- AlB2-type YB2: LAK density of electronic states g(E) within roughly 0.4 eV on either side of the Fermi level 0.270 states/eV per atom
- fcc Ir (Fm-3m): DFT (LDA) density of electronic states g(E) within roughly 0.4 eV on either side of the Fermi level 0.915 states/eV per atom
- rhombohedral Pd2AuCu3Sn6 (R3): WC density of electronic states g(E) within roughly 0.4 eV on either side of the Fermi level 0.350 states/eV per atom
- cubic Fe3Sn (Fm-3m), neutral Fe-on-Sn antisite, 32 atoms per supercell: DFT (PBE) density of electronic states g(E) within roughly 0.4 eV on either side of the Fermi level 0.868 states/eV per atom, spin polarization near the Fermi level -33.41 %, total magnetic moment per cell 53.45 μB, largest atomic spin magnetic moment 2.546 μB
- MoSi2C3 (P3m1), neutral Mo vacancy (site 1 of 2), 48-atom cell: DFT (PBE) density of electronic states g(E) within roughly 0.4 eV on either side of the Fermi level 0.293 states/eV per atom
- orthorhombic TiMo2TaS8 (Pmm2), substitutional As on the S site (next to 1 Mo and 2 Ti), 1 out of 32: GFN1-xTB (tight binding) density of electronic states g(E) within roughly 0.4 eV on either side of the Fermi level 0.740 states/eV per atom
- Ta2Si3C5 (R3m): DFT (PBEsol) density of electronic states g(E) within roughly 0.4 eV on either side of the Fermi level 0.301 states/eV per atom
- orthorhombic CoNi3Si8 (Pmmm): DFT (PBE) density of electronic states g(E) within roughly 0.4 eV on either side of the Fermi level 0.210 states/eV per atom